1. Si(100)-(2×1), with one H on each dimer atom, etch step (*Si)2(*SiH)GeH + HCl(g) → (*Si)(*SiH)GeHCl + *SiH (HCl breaking the Ge-Si back bond; Ge in place of the reacting Si atom), 1.18 nm² cell: r²SCAN+rVV10 zero-point vibrational energy correction to the reaction energy, separated reactants to product 0.06 eV